DFT results

With DFT-HSE06, we obtain for Pd2PtAs (I-4, No. 82) a heat of formation of -0.42 eV atom⁻¹.
Calculations on H_i in Ti4Co9Al3 (Pm-3m, No. 221) with DFT-r2SCAN yield a single-atom hydrogen binding energy in the host of 0.03 eV, a partial atomic volume of a single added H atom of 0.9 Å³ and a change in total magnetization of the cell upon insertion of one H atom of -2.08 μB.
With DFT-r2SCAN, we obtain for Zr4TiZnSb2 (I4/mcm, No. 140) a shear modulus μ of 63 GPa and a Young's modulus of 162 GPa.
Calculations on the La2Pt(011) surface (Pnma, No. 62) with DFT-r2SCAN yield a surface energy of 0.87 J/m2.
Calculations on Sc3Hf2TiC4 (P-3m1, No. 164) with DFT-r2SCAN yield a volume of 14.9 Å³/atom.
With DFT-r2SCAN, we obtain for Ga7MoSi8O28 (P1, No. 1) a volume of 10.9 Å³/atom.
With DFT-r2SCAN, we obtain for Y2Zn (Pnma, No. 62) a shear modulus μ of 31 GPa and a Young's modulus of 79 GPa.
With r2SCAN+rVV10, we obtain for K8Hg2In5VTe16 (Cmm2, No. 35) a shear modulus μ of 12 GPa and a Young's modulus of 30 GPa.